Calculated properties

AgHg₂InTe₄ (space group #82); HSEsol; volume: 33.4 Å³/atom
IrTeBr (space group #186); r2SCAN+rVV10; volume: 25.4 Å³/atom
ordered Ga₀.₅Al₀.₅N (space group #33); PBE; volume: 11.2 Å³/atom
Tl₃CdSbO₅ (space group #2); r2SCAN+rVV10; volume: 18.1 Å³/atom
NiPtSi (space group #62); r2SCAN; volume: 12.6 Å³/atom
Rb₂Au₆Pb (space group #164); r2SCAN; volume: 24.6 Å³/atom
CaNiPb (space group Pnma); r2SCAN; volume: 21.9 Å³/atom
Ba₅Al₁₆S₂₉ (space group #1); HSEsol; volume: 22.6 Å³/atom